Computed values

amorphous mixed oxide of indium, gallium and zinc in the atomic proportions 2:1:2, Zn atom (with a share of the trapped electrons; neighbours O at 2.05, 2.07 and 2.13 Å; nearest metal Ga at 2.46 Å; 1.16 Å from the defect) at an O vacancy (charge 0; the missing O was bonded to 1 Ga and 3 Zn; nearest metals Zn at 1.2 Å, Ga at 1.9 Å, Zn at 2.3 Å, Zn at 2.6 Å and Zn at 3.6 Å)
functional: DFT-r2SCAN
remark: a learned potential made the glass
additional s electron count in the atom's sphere compared with its defect-free value: 0.12

amorphous In2O3, In atom (with a share of the trapped electrons; neighbours O at 2.06, 2.24, 2.24 and 2.38 Å; nearest metal In at 3.19 Å; 3.72 Å from the defect) at interstitial H (charge -1; as a hydroxyl; nearest metals In at 2.6 Å, In at 2.7 Å, In at 2.7 Å, In at 2.8 Å and In at 2.9 Å)
functional: DFT-r2SCAN
remark: a learned potential made the glass; it may ionize in a larger cell; metals trap two of the electrons, and in HSE06 such forms are almost never as stable as charge +1; includes a lasting rearrangement of the glass
additional s electron count in the atom's sphere compared with its defect-free value: 0.15

amorphous mixed oxide of indium, gallium and zinc in the atomic proportions 1:4:1, Ga atom (with a share of the trapped electrons; neighbours O at 1.88, 1.93 and 2.01 Å; nearest metal Zn at 2.54 Å; 1.52 Å from the defect) at an O vacancy (charge 0; the missing O was bonded to 1 In, 2 Ga and 1 Zn; nearest metals Ga at 1.5 Å, Zn at 1.8 Å, In at 2.3 Å, Ga at 2.8 Å and Zn at 3.1 Å)
functional: DFT-r2SCAN
remark: a learned potential made the glass
additional s electron count in the atom's sphere compared with its defect-free value: 0.18

amorphous mixed oxide of indium, gallium and zinc in the atomic proportions 1:3:6, In atom (with a share of the trapped electrons; neighbours O at 2.16, 2.19, 2.24 and 2.27 Å; nearest metal In at 2.84 Å; 2.75 Å from the defect) at interstitial H (charge -1; as a hydroxyl; nearest metals Zn at 2.5 Å, Zn at 2.6 Å, In at 2.7 Å, In at 2.8 Å and In at 3.1 Å)
functional: DFT-r2SCAN
remark: a learned potential made the glass; metals trap two of the electrons, and in HSE06 such forms are almost never as stable as charge +1
additional s electron count in the atom's sphere compared with its defect-free value: 0.14

amorphous indium zinc oxide with an atomic In:Zn ratio of 1:2, In atom (with a share of the trapped electrons; neighbours O at 2.18, 2.21, 2.22 and 2.35 Å; nearest metal Zn at 2.65 Å; 1.7 Å from the defect) at an O vacancy (charge 0; the missing O was bonded to 2 In and 2 Zn; nearest metals In at 1.7 Å, Zn at 2.1 Å, Zn at 2.4 Å, In at 2.6 Å and Zn at 3.2 Å)
functional: DFT-r2SCAN
remark: a learned potential made the glass; it may ionize in a larger cell
additional s electron count in the atom's sphere compared with its defect-free value: 0.14

a-Ga2O3, Ga atom (with a share of the trapped electrons; neighbours O at 1.87, 1.91 and 1.91 Å; nearest metal Ga at 2.49 Å; 1.65 Å from the defect) at an O vacancy holding one H (charge -1; as H on metal; the missing O was bonded to 3 Ga; nearest metals Ga at 1.4 Å, Ga at 1.7 Å, Ga at 2.1 Å, Ga at 3.1 Å and Ga at 3.5 Å)
functional: DFT-r2SCAN
remark: a learned potential made the glass; metals trap two of the electrons
additional s electron count in the atom's sphere compared with its defect-free value: 0.10

amorphous In-Zn oxide (In:Zn = 2:1), In atom (with a share of the trapped electrons; neighbours O at 2.14, 2.16, 2.21 and 2.62 Å; nearest metal Zn at 2.65 Å; 3.39 Å from the defect) at interstitial H (charge -1; as a hydroxyl; nearest metals Zn at 2.4 Å, Zn at 2.6 Å, In at 2.7 Å, In at 2.8 Å and In at 2.8 Å)
functional: DFT-r2SCAN
remark: a learned potential made the glass; it may ionize in a larger cell; metals trap two of the electrons, and in HSE06 such forms are almost never as stable as charge +1
additional s electron count in the atom's sphere compared with its defect-free value: 0.20

amorphous mixed oxide of indium, gallium and zinc in the atomic proportions 5:1:6, Zn atom (with a share of the trapped electrons; neighbours O at 1.93, 2.02 and 2.14 Å; nearest metal Zn at 2.36 Å; 4.3 Å from the defect) at interstitial H (charge -1; as a hydroxyl; nearest metals Zn at 2.3 Å, In at 2.5 Å, Ga at 2.8 Å, In at 3.0 Å and Zn at 3.2 Å)
functional: DFT-r2SCAN
remark: a learned potential made the glass; it may ionize in a larger cell; metals trap two of the electrons, and in HSE06 such forms are almost never as stable as charge +1; includes a lasting rearrangement of the glass
additional s electron count in the atom's sphere compared with its defect-free value: 0.08